Simulation summary

Within RPBE//rev-vdW-DF2, SiH3N(CH3)2 adsorbate on delta-Ni2Si(100) indexed with b < a < c, Ni termination, precovered with Si at 13.4 nm⁻² (1.05 nm² surface supercell) (remark: the same calculation in rev-vdW-DF2 missed its lab check on clean surfaces; the surface itself rearranges) is found to have a binding energy to the surface (negative if bound) of 0.13 eV.